Simulation summary

HSE06 on r2SCAN geometries run on amorphous InGaO_x (In/Ga = 1/2), O atom (neighbours Ga at 1.93 Å (which has 4 O), Ga at 1.96 Å (3 O), Ga at 2.05 Å (4 O), In at 2.31 Å (5 O); 3.44 Å from the defect) at an O vacancy holding one H (charge 0; as H on metal; the missing O was bonded to 2 In and 2 Ga; nearest metals Ga at 1.7 Å, Ga at 2.3 Å, In at 2.4 Å, In at 2.6 Å and Ga at 3.6 Å) (remark: not checked against measurements; a learned potential made the glass; it may ionize in a larger cell; this form is never the stable one in HSE06) finished: ¹⁷O isotropic hyperfine coupling constant = -96.0 MHz, principal ¹⁷O hyperfine coupling constant of smallest magnitude = -87.0 MHz, ¹⁷O hyperfine principal value (intermediate in magnitude) = -87.0 MHz, largest-magnitude principal value of the ¹⁷O hyperfine tensor = -115 MHz
r2SCAN+rVV10//rev-vdW-DF2 run on surface reaction BH3* → BH2* + H* over Rh(111) at a Me-amd coverage of 2.5 per nm², 1.57 nm² cell, Me-amd: N,N'-dimethylacetamidinate (remark: the same calculation in rev-vdW-DF2 missed its lab check on clean surfaces' barriers; any barrier to entering the layer is left out; the slab's lower magnetic state isn't used) finished: transition-state energy relative to the gas-phase reactant = -2.87 eV
r2SCAN molecular dynamics run on gallium nitride (P63mc), Ga PKA, wurtzite, coordinated by 4 N, 192-atom supercell at 0 K, recoil direction about 3° from [0001] and 3° from the direction to a bonded neighbor, impact parameter 0.1 Å with the N atom 1.9 Å ahead, single trajectory at a recoil energy of 42.8 eV finished: elapsed time t at peak PE = 76.3 fs, distance of the primary knock-on atom (PKA) from its initial position when the potential energy is highest = 1.97 Å, minimum Ga–Ga distance reached in the cell = 1.98 Å, closest approach between any gallium atom and any nitrogen atom in the cell = 1.25 Å, minimum N–N distance reached in the cell = 1.36 Å
LAK on r2SCAN+rVV10 geometries run on 2H-WSe2 (P63/mmc) with Sb on 1% of the Se sites (3.2×10²⁰ cm⁻³), bulk layered crystal, periodic array of neutral dopants, at the undoped r2SCAN+rVV10 lattice, no spin-orbit coupling (remark: not checked against measurements; the sampled k-points may miss some valleys) finished: VBM position above EF = 0.188 eV, εc − εF = 1.358 eV
PBE0-D3(BJ)/SMD//B3LYP-D4 run on aqueous cleavage of the Si-C bond of SiH-CH2 at a corner of the cage Si4(CH2)6, whose other corners bear H (a cluster model of SiC) by F⁻, with 3 extra explicit water molecules and 1 M etchant, via an associative route (remark: this method missed its lab check) finished: Gibbs free energy of the reactant complex relative to the separated reactants at 25 °C = 33.8 kJ mol⁻¹, G_rel of the 1st TS (forming Si–F bond, 25 °C, zero at separated reactants) = 132.7 kJ mol⁻¹, relative Gibbs energy of the intermediate adduct (25 °C, separated reactants taken as zero) = 123.4 kJ mol⁻¹, free energy of the product complex with respect to the isolated reactants at 25 °C = 26.4 kJ mol⁻¹
PBE0-D3(BJ)//ωB97X-D3(BJ) run on the gas-phase ligand exchange BBr3 + GeH4 → BHBr2 + GeH3Br (remark: not checked against measurements) finished: Δ‡H at 298 K (singlet PES, referenced to separated reactants) = 75.4 kJ mol⁻¹
B2GP-PLYP-D3(BJ)//ωB97X-D3(BJ) run on the gas-phase dissociation LaH(OEt)2 → LaH(OEt) + OEt (remark: not checked against measurements; a structure keeps a stray imaginary mode) finished: 0 K bond dissociation energy = 4.79 eV
r2SCAN ΔSCF on r2SCAN+rVV10 geometries run on clean Ge(100)-p(2×2) with buckled dimers, Mg atom (bonded to 7 C, and to Ge of the surface) of intact adsorbed MgCp2, adsorbed at a surface density of 0.78 × 10¹⁴ per cm² (remark: its lab check passed, but had no case like this; partly dissociated, with a bond stretched by over 18%; its calibration, in a metal, may not carry over) finished: Mg 2p3/2 core ionization energy (relative to the vacuum level of the surface with no adsorbate, calibrated using one experimental peak) = 55.30 eV
LDA run on CuLaP2Se6 monolayer with the CuInP2S6 prototype structure, polar-start relaxation, P pointing up (remark: the same calculation in r2SCAN+rVV10 missed its lab check; another form is lower than the polar one) finished: height of the mobile cation above the layer's middle = 1.212 Å
HSE06 run on V_Ga(H)_3 defect near the interface of an Al2O3 overlayer on GaN(0001), d = 0.8 Å into GaN, interface 1: Ga-polar GaN(0001)/Al2O3 (remark: one site in one model; the defect moves or rebonds away from this site; includes a wider rearrangement of the stack; not checked against measurements) finished: energy change upon passivation, with atoms supplied by or released as H2 molecules and the Fermi energy at the center of the GaN bandgap (negative when exothermic) = -6.78 eV
binary-encounter-Bethe (BEB) theory on G0W0 levels//ωB97X-D3(BJ) run on gaseous ReO3Me, name: methyltrioxorhenium (remark: not checked against measurements) finished: electron-impact TICS at 200 eV = 9.99 Å², electron-impact TICS at 500 eV = 6.19 Å², electron-impact TICS at 1000 eV = 3.84 Å²
LAK on r2SCAN geometries run on Sn-substituted BAs (F-43m, 1.56% Sn occupancy on the B site, 5.7×10²⁰ cm⁻³), periodic neutral impurities, r2SCAN lattice of the undoped host, spin-orbit coupling neglected (remark: the same calculation in HSE06 missed its lab check) finished: EF − E_VBM = 1.807 eV, optical m* for n-type carriers = 0.340 mₑ, unscreened Drude plasma energy = 1.52 eV
r2SCAN on HSE06 geometries run on α-alumina (R-3c), Ca dopant on an Al site next to a C dopant on an Al site, charge -1, spin 1/2, about C1 symmetry, nucleus: Ca with 6 O at 2.06 to 2.37 Å, part of the defect, 3.18 Å from the atom with the most spin finished: CQ(⁴³Ca) = -4.31 MHz, spin-up minus spin-down electron count in the atom's Voronoi cell = 0.003 electrons
r2SCAN run on diamond (carbon), substitutional Sc dopant, N↑ − N↓ equivalent to 0 μB at q = +1 and 1 μB at q = 0 (remark: the spin is unsure; may be a broken-symmetry spin state; this method missed its lab check) finished: trap level Et − Ev (+/0) = 0.38 eV, donor ionization energy (+/0) = 3.98 eV
rev-vdW-DF2 run on surface reaction OCHCC(O)O_ads → CHCC(O)O_ads + O_ads on single-crystal Ir(100) (remark: not checked against measurements) finished: reaction energy relative to isolated adsorbed species, without coadsorbate interactions = 0.26 eV
a mean-field microkinetic model on optB88-vdW//rev-vdW-DF2 (worse than guessing on published processes) run on molybdenum thermal ALD on the Mo(110) surface by alternating Mo(C6H6)2 and O3 pulses, doses: 10 Pa for 2 s then 100 Pa for 10 s, with 5 s purges (remark: this model missed its lab check; the model has no sink for the precursor's carbon, so any that stays limits growth; saturation is unsure, as dense layers rebuild the surface; no growth of Mo, with solid MoO2 favoured; that may be false, as this functional puts deposition too far uphill; the precursor alone deposits more if its residues can form a compound; the lack of growth may be false, as a ligand can't leave in the model) finished: net Mo growth per cycle at 300 °C = 0.00 atoms/nm²